r2SCAN predicts that MgY3O in Pm-3m, #221 has a bulk modulus of 74 GPa.
PET-OMAD-S (machine-learned potential) predicts that pyrite-type silicon diarsenide (remark: without LO-TO splitting) has a top optical phonon of 336 cm-1.
HSE06 predicts that FeNi2S4 in C2/m, #12 (same cell size and shape as FeNi2Se4) (remark: doubtful) has a net moment of 0.3 μB/atom.
HSE03 gives LuTaSe4 in P2/c (remark: without LO-TO splitting) a top optical phonon of 270 cm-1.
HSE06 predicts that Ba2As in I4/mmm (-1.5% biaxial strain in the (100) plane) (remark: without LO-TO splitting) has a top optical phonon of 146 cm-1.
r2SCAN gives SrScNiAs2 in I-4m2, #119 a lowest optical phonon at the zone centre (negative if imaginary) of 86.92 cm⁻¹.
HSE06 gives SrPd2P2 in P4/mmm, #123 a density of states within about 0.2 eV of the Fermi level of 0.264 states/eV per atom.
r2SCAN predicts that Cs2PbCl3I in I4mm has a mean electronic relative permittivity of 3.128 and a long-wavelength refractive index (mean over directions) of 1.769.
LDA gives InAlPSb in Pmm2, #25 ((001) in-plane biaxial strain of -1%) a computed smallest direct gap of 0.401 eV.
r2SCAN predicts that LaYCo in Immm (+0.8% uniaxial strain along [100]) has a lowest optical phonon at the zone centre (negative if imaginary) of 53.62 cm⁻¹.
M06-2X gives KBaSeBr in P4/mmm, #123 a computed band gap of 5.2 eV.
HSE06 gives Ca2Li3Ga in Cm, #8 (same cell size and shape as Ca2Au3Ga) a density of states within about 0.2 eV of the Fermi level of 0.480 states/eV per atom.
PBEsol gives RbMgAsBr3Cl3 in P1 a mean electron mass of 1.27 m_e.
HSE06 predicts that MgHg2S3 in Immm has a computed band gap of 0.0 eV.
PBEsol gives NaAgC2 in P4/mmm a lowest optical phonon at the zone centre (negative if imaginary) of 90.57 cm⁻¹, a mean electronic relative permittivity of 4.188 and a long-wavelength refractive index (mean over directions) of 2.046.
optB86b-vdW gives TiVRuC in P-3m1, #164 an energy of formation of -0.5 eV/atom.
AM05 predicts that Mg4YSc3Ir2 in Amm2, #38 ((010) in-plane biaxial strain of -2.25%) has a volume of 21 Å³/atom.
HSE06 predicts that chalcopyrite ZnGeSb2 ((001) in-plane biaxial strain of +1.5%) has a computed band gap of 0.3 eV.
PBEsol gives Ta10VCr in C2/m, #12 a density of states within about 0.4 eV of the Fermi level of 1.286 states/eV per atom, a shear modulus (Hill average) of 59.63 GPa, a Young's modulus (Hill average) of 163.3 GPa, a Poisson's ratio (Hill average) of 0.369, a longitudinal speed of sound in a polycrystal of 4.272 km/s and a transverse speed of sound in a polycrystal of 1.944 km/s.
PET-OMAD-S+D3(BJ) (machine-learned potential) gives GaAlTeS in P3m1, #156 a lowest optical phonon at the zone centre (negative if imaginary) of 25.63 cm⁻¹.
HSE06 gives Ag4ZrTe3S in Cm (on the lattice of Ag4TiTe3S) a lowest optical phonon at the zone centre (negative if imaginary) of 31.31 cm⁻¹.
rev-vdW-DF2 predicts that YZnSn2 in P4/nmm, #129 ((001) in-plane biaxial strain of +1%) has a volume of 23 Å³/atom.
PBEsol predicts that Sc6Pt4AlGa in C2/m, #12 has a longitudinal speed of sound in a polycrystal of 4.425 km/s, a transverse speed of sound in a polycrystal of 2.101 km/s and an elastic Debye temperature of 266.8 K.
HSE06 predicts that BaSrBiI in R3m, #160 has a computed band gap of 1.6 eV.